First-principles data

TPSS predicts that O$_{N}$ (next to 2 Hf and 4 Zr) in ZrHf$_{3}$N$_{4}$ (space group P4/mmm) (1/16 substitution) has a density of states within about 0.4 eV of the Fermi energy of 0.328 states/eV per atom.

r2SCAN predicts that Cu$_{Co}$ (next to 4 Co, 4 Ni and 4 Pt) in Ni$_{3}$PtCo$_{3}$Fe (space group P-4m2) (1/12 substitution) has a density of states within about 0.4 eV of the Fermi energy of 0.772 states/eV per atom, an electron spin polarization in an energy window around E$_{F}$ of -64.44 %, a cell spin magnetic moment of 42.19 μ_B and a largest atomic spin magnetic moment of 2.987 μ_B.